AgAu2SiTe4 [I-42m] | r2SCAN+rVV10 | formation energy -0.01 eV per atom
La3Pd2Sb4 [C2/m] | r2SCAN+rVV10 | formation energy -1.11 eV per atom